Task: estimate the PBEsol result for the band of the O-H stretch of OH bonded to Si (one mode per cell) at the reacting site before the step O-Ru(C5H5)(CO)2* + H2O → O-Ru(OH)(CO)2* + CpH (earlier: RuCpEt(CO)2 binds at O-H and loses Et as C2H6) on OH-terminated α-cristobalite SiO2(101) with 4.9 single Si-OH groups per nm² (cell area 1.6 nm²).
Answer: mean bond length ⟨r⟩ of the stretching bonds 0.977 angstrom